Calculated properties

crystal; space group; system; method; formation energy [eV/atom]; experimental value
Pt4Ge; I4/mmm, no. 139; -; GGA-PBEsol; -0.22; -
Hf3MoN6; R3, no. 146; -; r²SCAN; -1.33; -
K2OsNbO6; Fm-3m; -; HSE; -1.93; -
Y2MgO4; P2_1/m, no. 11; -; r²SCAN; -3.46; -
MgCo2O3; Cmc2_1, no. 36; -; r²SCAN+U; -1.79; -
Mn2Au3Sb3; P3_1, no. 144; -; r²SCAN+rVV10; -0.15; -
KBa2RuNb2O9; P-3m1, no. 164; -; r²SCAN; -2.73; -
GeSb4Te4; P-3m1, no. 164; -; r²SCAN+D4; -0.07; -
Y3S5; P2; -; r²SCAN+rVV10; -2.20; -
ZrB8; R-3m, no. 166; -; r²SCAN; -0.18; -
PtIn2Te5; P6_3mc, no. 186; -; r²SCAN+rVV10; -0.30; -
Cu2CoSbO5; P-1, no. 2; -; r²SCAN+U+rVV10; -1.15; -
Ba2MgIrO6; R-3m, no. 166; -; HSE; -2.06; -
MnF2; Fd-3m; -; r²SCAN+U; -2.72; MnF2 (P42/mnm): formation enthalpy = -795.5 kJ/mol (298 K)
HfCO4; P-1, no. 2; -; r²SCAN+rVV10; -2.57; -
Pb2Ta2O7 (lead pyrotantalate); Cmc2_1, no. 36; no spin; r²SCAN; -2.50; -
Hf2Sb; I4/mmm, no. 139; -; r²SCAN; -0.50; -
WZn3As4; P-1, no. 2; -; r²SCAN+rVV10; -0.08; -
CoGaAl2; P6_3cm, no. 185; -; r²SCAN; -0.27; -
Sc2SnO4; Pnma; -; r²SCAN+rVV10; -3.05; -
AuSbTe3; R-3m, no. 166; -; r²SCAN+rVV10; -0.06; -
CoHfS3; Pnma, no. 62; -; r²SCAN+rVV10; -1.14; -
B3O3N; P6_3/mmc, no. 194; -; r²SCAN; -2.13; -
YSi2 (yttrium disilicide); R-3m, no. 166; -; r²SCAN; -0.60; -